Calculated properties

| formula | symmetry | theory | result |
|---|---|---|---|
| Np3Sn5Si2 | Cmmm | r²SCAN | density 9.24 g/cm³; cohesive energy 4.23 eV/atom; states at Fermi level 0.53 per eV per atom |
| trigonal Pd2 S3 Tl1 | P-3m1, trigonal | r2SCAN+rVV10 | density 6.85 g/cm³; energy above competing phases -16 meV/atom; cohesive energy 3.86 eV/atom |